Simulation summary

formula & system & functional & remark & result \\
\hline
amorphous TiO2 with 4.1 OH per nm², carrying the product of O-H* + MoF6 → O-MoF5* + HF (with that O pulled off the surface in the product's settled form) & reaction MoOF5* + H2 → MoHF5(OH)*, 1.46 nm² cell & rev-vdW-DF2//r2SCAN+rVV10 & not checked against measurements; one patch of a glass that a learned potential made; the precursor's own reaction is doubtful; the reference surface relaxed to a lower form & energy barrier with respect to the adsorbed state 2.21 eV; apparent activation energy relative to the separated reactants 2.19 eV; reaction energy to the adsorbed products relative to the separated reactants (annealed surface) 1.04 eV \\
amorphous oxide of In and Zn in the atomic ratio 5:1 & O atom (bonded to 3 In and 1 Zn; 3.11 Å from the defect) at interstitial H (charge -1; as H on metal; nearest metals In at 1.9 Å, In at 2.3 Å, Zn at 2.6 Å, Zn at 2.9 Å and In at 3.2 Å) & LAK on r2SCAN geometries & such values missed their lab check; a learned potential made the glass; usually not the lowest form at this charge; the sign means little, as η is near 1 & ¹⁷O C_Q -1.66 MHz \\
amorphous In-Zn oxide (In:Zn = 1:3) & In atom (neighbours O at 2.13, 2.17, 2.18, 2.19 and 2.24 Å; nearest metal Zn at 3.06 Å; 4.44 Å from the defect) at an O vacancy (charge +1; the missing O was bonded to 1 In and 3 Zn; nearest metals In at 1.9 Å, Zn at 2.0 Å, Zn at 2.1 Å, Zn at 2.3 Å and Zn at 3.4 Å) & LAK on r2SCAN geometries & a learned potential made the glass; it may ionize in a larger cell; this form is never the stable one in HSE06 & s contribution to the local spin moment in the PAW sphere 0.002 electrons; n$_{p}$↑ − n$_{p}$↓ within the atomic PAW sphere 0.001 electrons; l = 2 spin population in the atom's PAW augmentation sphere 0.000 electrons \\
O interstitial in low-density amorphous InGaZnO$_{4}$ (5.24 g/cm³) & at a site where it rests at charge 0 as a peroxide ion, with O bonded to In at 2.15 Å, In at 2.43 Å, and O bonded to In at 2.15 Å, In at 2.23 Å, Fermi level at the conduction band minimum, against ½O2 & HSE06 (relaxed in HSE06) & a learned potential made the glass; not checked against measurements, and a related check on crystals missed; one site in one model & charged-state formation energy (q = 0) 0.85 eV \\